Formula  Space group  Method  Remark  ω_max(Γ) [cm-1]
trigonal Al3InSc2N6  #157  DFT-PBEsol  without LO-TO splitting  691